Calculated properties

Q: What does r²SCAN+rVV10 give for NiAgC4N4 in No. 63?
A: The net magnetization is 0.1 μB per atom.

Task: estimate the LDA result for the barium chromium fluoride BaCrF6 in No. 166 (+0.5% (0001) biaxial strain).
Answer: net magnetization 0.2 μB per atom